Computed values

Within HSE06, ordered In$_{0.5}$Al$_{0.5}$Cl$_{2}$ in P2$_{1}$2$_{1}$2$_{1}$, #19 is found to have a theoretical VBM–CBM gap of 4.84 eV. Within r2SCAN+rVV10, KW$_{4}$N$_{5}$ in P4/mmm, #123 is found to have a K$_{0}$ of 147 GPa. Within r2SCAN+rVV10, Th3PaC4 in P4/mmm is found to have a K$_{0}$ of 145 GPa. LiMnPd$_{14}$S$_{16}$ in C2, #5 was studied in r2SCAN, where its magnetization M equals 0.00 μ_B/atom. AgZn$_{2}$AlTe$_{4}$(110) in Pmn2$_{1}$, #31 was studied in r2SCAN, where its IP equals 5.52 eV. Sr$_{3}$Zr$_{2}$O$_{6}$ in Cmc2$_{1}$, #36 was studied in r2SCAN, where its theoretical VBM–CBM gap equals 0.15 eV. TaN(20$\bar{2}$3) in P6$_{3}$/mmc, #194 was studied in r2SCAN, where its surface energy γ equals 2.77 J m-2. NiCu$_{16}$ZnGe$_{6}$ in Pm, #6 was studied in HSE06, where its V/N equals 12.8 Å³/atom. Ga$_{3}$Al$_{2}$O$_{6}$(AsO$_{4}$) in Pmn2$_{1}$, #31 was studied in G0W0@r2SCAN (with r2SCAN's spin-orbit coupling added), where its theoretical spin-orbit-corrected G0W0 minimum direct gap equals 6.30 eV and its smallest vertical gap minus band gap by single-shot GW including spin-orbit effects equals 0.02 eV. Mn4Rh3Te4 in I-42m was studied in r2SCAN, where its K$_{0}$ equals 90 GPa. Within r2SCAN, ScRu$_{2}$ in Fd$\bar{3}$m, #227 is found to have a volumetric mass density of 8.46 g/cm3, an energy above the convex hull of competing phases of 45 meV per atom, an energy of cohesion of 5.90 eV atom⁻¹ and a N(E$_{F}$) of 0.80 per eV per atom. Within r2SCAN, Sc$_{3}$ZrN$_{3}$ in I$\bar{4}$3m, #217 is found to have an elongation of the equilibrium morphology of 1, a particle flatness (Wulff model) of 1, an average surface energy γ$_{avg}$ of the Wulff particle of 1.42 J m-2 and a formation energy of a 5 nm nanoparticle of -1.654 eV atom⁻¹.